Computed values

MoN (space group P63/mmc), +1% uniaxial strain along [0001] by LDA => D(E) averaged from about 0.2 eV below to about 0.2 eV above E_F 0.377 states/eV per atom, strain energy 2.105 meV atom⁻¹, uniaxial normal stress (compression negative) 7.151 GPa
C54 Si2Ti (space group Fddd), -1.2% biaxial strain parallel to (001) by MS-PBEl => D(E) averaged from about 0.2 eV below to about 0.2 eV above E_F 0.352 states/eV per atom, strain energy 4.082 meV atom⁻¹, average in-plane normal stress (+ tensile, − compressive) -4.101 GPa
Cr8N (space group Fm-3m) by HSE06 => D(E) averaged from about 0.2 eV below to about 0.2 eV above E_F 0.866 states/eV per atom
Ni5Ta (space group Cmmm), -2.25% biaxial strain parallel to (001) by mBEEF => D(E) averaged from about 0.2 eV below to about 0.2 eV above E_F 0.802 states/eV per atom